DFT results

Compound	Symmetry	Method	E<sub>form</sub> [eV per atom]
monoclinic AgICl<sub>8</sub>	C2/c	PBE	-0.21
monoclinic NbAcRa<sub>2</sub>O<sub>6</sub>	C2/m	HSE06	-2.99